Compound  Symmetry  Case  Method  Remark  Result
Zr₂PtPdGa₂  P-6m2  -  DFT-PBEsol  -  DOS within ~0.4 eV of E_F 0.582 states/eV per atom
Ca₂PdAu  P4/mmm  neutral interstitial H atom (Hᵢ), 32-atom cell, chemical potentials of the pure elements  PET-OMAD-S (machine-learned potential)  -  E_f -0.6 eV
ordered In₀.₇₅Al₀.₂₅Sb  Cm  P-on-Sb substitution (PSb) (site 6 of 8), 1-in-16 replacement  DFT-HSE06  doubtful: it includes the strain energy of another functional's geometry  ΔE_sub 0.0 eV
Hf₂Bi₃Sb₃  Cm  -  PET-OMat-S (machine-learned potential)  -  E_f -0.1 eV/atom